Calculated properties

zirconium rhenium sulfide ZrReS4, free-standing 2D crystal by GGA-PBEsol -> work function φ 5.7 eV
Bi2Sb4SeTe8 (Cm, #8), free-standing 2D crystal, N = 2 layers by rev-vdW-DF2 -> conduction-band effective mass 0.09 m_0
cadmium mercury sulfide Cd2HgS3 (P1, #1) by DD-RSH-CAM -> computed widest band gap in the vicinity of the Fermi level 1.910 eV, computed HOMO-LUMO gap 1.910 eV
ScIn4GaN6 (Cm), neutral In vacancy (site 1 of 4), 36-atom cell by r2SCAN+D3(BJ) -> total spin moment per cell 3 μB, max. atomic spin moment ms 0.699 μB
strontium zinc germanide SrZn4Ge3 (P4/mmm, #123), neutral Zn interstitial, 32-atom supercell by GGA-PBEsol -> electronic density of states near the Fermi level (within about 0.4 eV) 0.237 states/eV per atom
TaNbAsP (P1, #1), Sn-for-P substitution (next to 2 Nb and 4 Ta), 1 of 12 replaced by mBEEF (remark: doubtful: it includes the strain energy of another functional's geometry) -> substitution energy E_sub 3.1 eV
B2 ScIr (Pm-3m), (110) surface, 13.5 Å film by HSE (remark: doubtful: it includes the strain energy of another functional's geometry) -> surface energy per unit area 2.1 J/m^2
Sr4PSe2 (P21/m, #11) by HSE -> electronic density of states near the Fermi level (within about 0.4 eV) 0.372 states/eV per atom
sodium yttrium thallium chloride NaYTl2Cl6 (R-3, #148) by r²SCAN -> conduction-band effective mass 0.69 m_0
SnGeSe4, Bi-for-Sn substitution in a sheet, 1 of 4 replaced by EV93 -> work function φ 5.5 eV
Co2Pt3 intermetallic (Fmmm, #69) by HSE -> electronic density of states near the Fermi level (within about 0.4 eV) 0.396 states/eV per atom, spin polarization P close to the Fermi level -35.25 %, max. atomic spin moment ms 2.433 μB
RhNi3 intermetallic (P63/mmc, #194) by r²SCAN -> electronic density of states near the Fermi level (within about 0.2 eV) 1.356 states/eV per atom, spin polarization P close to the Fermi level -77.27 %, max. atomic spin moment ms 0.920 μB